Simulation summary

Q: What does r²SCAN+SOC give for IrPt$_{11}$Ag$_4$ [Amm2] (close dopant pair)?
A: The density of states N(E) averaged over approximately E$_F$ ± 0.4 eV is 0.847 states/eV per atom.

Task: estimate the DFT (r2SCAN) result for Pd$_7$Ge [Fm-3m].
Answer: density of states N(E) averaged over approximately E$_F$ ± 0.4 eV 1.091 states/eV per atom

Q: What does DFT (r2SCAN) give for magnesium substituting for titanium in TiCu$_2$ [P6/mmm] (1 out of 9)?
A: The density of states N(E) averaged over approximately E$_F$ ± 0.4 eV is 0.634 states/eV per atom.

Q: What does hybrid DFT (HSE06) give for a neutral aluminum-site vacancy in NiCu$_2$Al [Cm] (simulation box of 36 atoms)?
A: The density of states N(E) averaged over approximately E$_F$ ± 0.4 eV is 0.348 states/eV per atom.

Q: What does DFT-PBEsol give for a neutral Si vacancy in Ti5Si [R32] (24-atom cell)?
A: The density of states N(E) averaged over approximately E$_F$ ± 0.4 eV is 1.141 states/eV per atom.

Task: estimate the HSE12 result for neutral interstitial nitrogen in Ti$_6$VSb$_2$ [P-62m] (simulation box of 27 atoms).
Answer: density of states N(E) averaged over approximately E$_F$ ± 0.4 eV 0.502 states/eV per atom

Q: What does hybrid DFT (HSE06) give for a neutral oxygen-site vacancy (site 5 of 5) in Sr$_3$CaFe$_4$O$_{12}$ [Amm2] (simulation box of 40 atoms)?
A: The density of states N(E) averaged over approximately E$_F$ ± 0.4 eV is 0.059 states/eV per atom, the DOS spin polarization near E$_F$ is 99.87 %, the total spin moment per cell is 34 Bohr magnetons and the largest local magnetic moment (spin contribution) is 3.756 Bohr magnetons.

Task: estimate the optB86b-vdW result for SrCo$_5$P$_2$ [Immm].
Answer: density of states N(E) averaged over approximately E$_F$ ± 0.4 eV 1.189 states/eV per atom

Task: estimate the hybrid DFT (HSE06) result for titanium substituting for tantalum (site 1 of 4) in Ta$_2$CN [P-6m2] (x_Ti = 12.5%).
Answer: density of states N(E) averaged over approximately E$_F$ ± 0.4 eV 0.266 states/eV per atom, DOS spin polarization near E$_F$ -22.14 %, total spin moment per cell 4.016 Bohr magnetons and largest local magnetic moment (spin contribution) 0.624 Bohr magnetons

Q: What does DFT (r2SCAN) give for Ir substituting for Pd in PdTe2 [P-3m1] (11.1% Ir)?
A: The density of states N(E) averaged over approximately E$_F$ ± 0.4 eV is 0.442 states/eV per atom.

Q: What does hybrid DFT (HSE06) give for phosphorus substituting for oxygen in YCu$_3$O$_4$ [Pm-3n] (1 out of 16)?
A: The density of states N(E) averaged over approximately E$_F$ ± 0.4 eV is 0.274 states/eV per atom.

Q: What does DFT-PBEsol give for tungsten substituting for tantalum in TaZn$_3$ [P4/mmm] (1 out of 8)?
A: The density of states N(E) averaged over approximately E$_F$ ± 0.4 eV is 0.296 states/eV per atom.